Computed values

[DFT (r2SCAN)] Ge9C [R3m], on the lattice of Si9C: lowest optical phonon at the zone centre (negative if imaginary) = 45.19 cm⁻¹
[WC] B4NPAs2 [P-4m2] (remark: doubtful: it includes the strain energy of another functional's geometry): energy of formation = 0.0 eV/atom